DFT (r2SCAN) predicts that Pd2Au2Bi [P4/mbm] has an electronic density of states near the Fermi level (within about 0.4 eV) of 0.418 states/eV per atom.

DFT-PBEsol predicts that zinc on the aluminum site (5-fold site) in Al2AgPdLa [Cmme] (1 in 12) has an electronic density of states near the Fermi level (within about 0.4 eV) of 0.662 states/eV per atom.

PET-OMat-S (machine-learned potential) gives ordered Zr0.25Ti0.75FeH [Fmm2] a polycrystalline shear modulus in the Voigt-Reuss-Hill approximation of 62.81 GPa, an isotropic Young's modulus in the Voigt–Reuss–Hill (VRH) scheme of 166.0 GPa, a max. Γ phonon freq. (computed cell) of 1253 1/cm, a mixing energy relative to TiFeH and ZrFeH in the Pmma structure of 18.09 meV atom⁻¹, a Poisson's ratio (Voigt–Reuss–Hill average) of 0.322 and a polycrystalline longitudinal sound velocity of 6.092 km/s.

HSE06+D3 predicts that Sc2Sb2Se3S3 [Pm] has a calculated band-gap energy of 1.2 eV.

hybrid DFT (HSE06) predicts that cesium on the potassium site in K2FrAs [Fm-3m] (1 in 16) has a calculated energy gap between occupied and unoccupied states of 1.030 eV.

DFT (r2SCAN) gives Mo substituting for Cr in CrRh2Sb [I4/mmm] (1 in 8) an energy of substitution of 1.2 eV.

DFT-PBEsol predicts that FeRh2Pt [P4/mmm] has an electronic density of states near the Fermi level (within about 0.4 eV) of 0.989 states/eV per atom, a spin polarization P close to the Fermi level of 6.60 % and a largest local magnetic moment (spin contribution) of 3.121 Bohr magnetons.

DFT-PBEsol gives Cu substituting for Ir in CoIrSi4 [P4/mmm] (1 in 4) an energy of substitution of 1.6 eV.

DFT (r2SCAN) predicts that an ultrathin sheet of Sn3TiS8 [P2/m] (2 layers) has a direction-averaged hole mass mh (harmonic mean) of 0.342 m_e.

PET-OMat-S (machine-learned potential) predicts that CoPd2Ni [R3m] has a volume of 13 Å³/atom.

BEEF-vdW predicts that Sc25Cd2N27 [Immm] (close pair) has an electronic density of states near the Fermi level (within about 0.4 eV) of 0.212 states/eV per atom.

DFT (r2SCAN) predicts that Pd3Au4FeMn [Cm] has a net spin moment of 0.9 μB per atom.

WC predicts that Cu3Au [I4/mmm] has an electronic density of states near the Fermi level (within about 0.4 eV) of 0.300 states/eV per atom.

hybrid DFT (HSE06) predicts that Pt6CoFe [Fm-3m] has a volume of 15 Å³/atom.

DD-RSH-CAM gives La2Sn2O7 [Fd-3m] a calculated max. energy gap near EF of 5.657 eV and a calculated energy gap between occupied and unoccupied states of 5.657 eV. Experiment gives La2Sn2O7 (Fd-3m) a band gap of 4.3 eV (pyrochlore).

DFT (LDA) predicts that zinc on the silicon site (site 1 of 2) in coesite (SiO2) [C2/c] (1 in 8) (remark: doubtful: it includes the strain energy of another functional's geometry) has an energy of substitution of 9.3 eV.

DFT-PBEsol predicts that a NiAs-type NbS(11-20) slab (9.8 Å film) has a calculated band-gap energy of 0.0 eV.

r2SCAN+rVV10 gives InAlScYN4 [P2/m] a volume of 12 Å³/atom.

HSE03 gives AgAl [Pm-3m] a calculated band-gap energy of 0.0 eV.

DFT-PBEsol predicts that a neutral aluminum vacancy (site 1 of 3) in Al4CuPt3Ca2 [P-4m2] (30-atom cell, from the pure elements) (remark: doubtful: it relaxed to a cell whose proportions differ from the given one's by over 8%) has a defect formation energy of 2.3 eV.

DFT-PBEsol predicts that a Sc2Se2Te(100) slab [Immm] (5.9 Å film) has an ionisation energy of 4.6 eV.

DFT (r2SCAN) gives the (110) surface of CaZnIn4 [Cmcm] (13.0 Å film) an average distance from each atom to its closest neighbor of 2.889 Å, an extent of the slab's atomic coordinates along the surface normal of 12.22 Å and a closest atom–atom distance of 2.722 Å.

DFT (r2SCAN) predicts that an ultrathin sheet of TlAuBr4 [C2/m] (4 layers) has an ionisation energy of 6.9 eV.

DFT (r2SCAN) predicts that Ta substituting for Zn in wurtzite ZnO [P63mc] (1 in 18) has a lattice parameter a of 3.294 Å, a c lattice constant of 5.299 Å, an average distance from the dopant site to its 4 nearest neighbors of 1.888 Å and a volumetric strain based on volume per atom of 4.738 %.

DFT (r2SCAN) predicts that Ni2ZrSi3 [C2/m] has an electronic density of states near the Fermi level (within about 0.4 eV) of 0.363 states/eV per atom.

AM05 gives a MoW2Ta3(010) slab [Cmmm] (6.8 Å film) (remark: doubtful: it includes the strain energy of another functional's geometry) a surface energy γ of 3.4 J m⁻².

SevenNet-0 (machine-learned potential) predicts that Bi2PtSe [R-3m] (remark: doubtful: it relaxed to a cell whose proportions differ from the given one's by over 8%) has a wavenumber of the lowest-lying optical phonon at the Brillouin zone centre (negative if imaginary) of 16.98 1/cm.

hybrid DFT (HSE06) gives the (010) surface of Sc2GaAlN4 [C2/m] (7.7 Å film) an ionisation energy of 4.4 eV.

DFT-PBEsol gives a beta-WP2(100) slab (9.5 Å film) an electronic density of states near the Fermi level (within about 0.2 eV) of 0.597 states/eV per atom.

HSEsol predicts that an AuNb4(100) slab [C2/m] (20.2 Å film) has a calculated band-gap energy of 0.0 eV.

hybrid DFT (HSE06) predicts that sodium on the zirconium site (site 1 of 2) in NbZr2Hf2N5 [C2] (1 in 6) has an energy of substitution of 1.7 eV.

HISS gives a neutral Ga vacancy (site 1 of 4) in InGa4P2Sb3 [R3m] (30-atom cell) an electronic density of states near the Fermi level (within about 0.4 eV) of 0.209 states/eV per atom.